DFT results

r2SCAN+rVV10 predicts that orthorhombic Cs2KGaSb2 (cesium potassium gallium antimonide) [Ibam] has a volume per atom of 40.2 A^3/atom.

r2SCAN gives orthorhombic Lu2Hf2WSi4 (lutetium hafnium tungsten silicide) [Pnma] a magnetization M of 0.00 μB/atom.

r2SCANh predicts that monoclinic NaSr3GaAs2Te2 [P2_1/c] has a magnetization M of 0.00 μB/atom.

r2SCAN predicts that cubic MnRuIrSi (manganese ruthenium iridium silicide) [F-43m] has a formation energy per atom of -0.58 eV/atom.

HSE06 gives Sr2Y2(CN2)5 [C2/m] a calculated minimum direct band gap of 3.33 eV.

r2SCAN gives alluaudite-type Na3In2(PO4)3 a formation energy per atom of -2.36 eV/atom.

r2SCAN predicts that a (105)-oriented surface of tetragonal Ni2Pt3 intermetallic [I4/mmm] has a H adsorption energy (r2SCAN) of -0.51 eV, a S adsorption energy (r2SCAN) of -1.71 eV and a r2SCAN adsorption energy of H relative to that of S of 1.20 eV.

r2SCAN+rVV10 predicts that monoclinic Na2Cu2MgSi2Se6 [C2] has a mass density of 4.18 g/cm^3, a decomposition energy (negative if stable) of 42 meV atom⁻¹ and a crystal binding energy relative to isolated atoms of 3.72 eV/atom.

r2SCAN+rVV10, against HSE06's band edges predicts that Sn on Bi's site in Bi2Cd3I12 [P-31m] has an EA − EV of 1.46 eV, a deepest defect level measured from the nearest band edge of 1.46 eV, a photon energy ħω_max at the maximum of the defect emission band of 1.16 eV and a classical capture barrier height in the configuration coordinate diagram of 0.74 eV.

r2SCAN gives Ni2Al3Si [I4/mmm] a volume per atom of 15.0 A^3/atom.

r2SCAN gives a (102)-oriented surface of orthorhombic MoSi2 (molybdenum disilicide) [Pnma] (slab: large) an adsorption energy of H2O calculated with the r²SCAN functional of -0.50 eV, an adsorption energy of NH3 calculated with the r²SCAN functional of -0.99 eV and a H2O adsorption energy minus NH3 adsorption energy with the r2SCAN meta-GGA functional of 0.50 eV.

r2SCAN gives triclinic K2LiTi4Si8O24 [P-1] a volume per atom of 12.0 A^3/atom.

r2SCAN+rVV10 predicts that orthorhombic Cd2SnGeN4 [Pmn2_1] has a mass density of 6.91 g/cm^3, a decomposition energy (negative if stable) of 72 meV atom⁻¹ and a crystal binding energy relative to isolated atoms of 3.67 eV/atom.

r2SCAN, without spin-orbit coupling, over all directions gives Al4Ge3O12 [P21212] an electron band mass of 0.41 m_0.

r2SCAN+U gives rhombohedral Bi4FeAl3O12 (bismuth iron aluminum oxide) [R3c] a formation energy per atom of -2.13 eV/atom.

r2SCAN+rVV10 predicts that a (101)-oriented surface of tetragonal LaB2C2 [P4/mbm] has an E_vac − EF of 2.67 eV.